DFT results

When an N dangling bond (backed by two Si) with O in place of the N near the interface of Si4O5N2 on Si(001) (depth in a-Si4O5N2 = 3.7 Å, relative to interface 2) is calculated with HISS (remark: one site in one model; not checked against measurements), the passivation reaction energy (negative if exothermic) exchanging atoms with O2 molecules and N2 molecules (Fermi level at mid-gap of Si) is -4.91 eV.
We ran HISS on an N dangling bond (backed by three Al) with O in place of the N near the interface of Al2O3 on Al0.25Ga0.75N(0001) (1.3 Å into the Al0.25Ga0.75N from interface 2, the N face, (000-1), of Al0.25Ga0.75N against Al2O3) (remark: one site in one model; not checked against measurements) and found that its passivation reaction energy (negative if exothermic) exchanging atoms with O2 molecules and N2 molecules (Fermi level at mid-gap of Al0.25Ga0.75N) is -4.65 eV.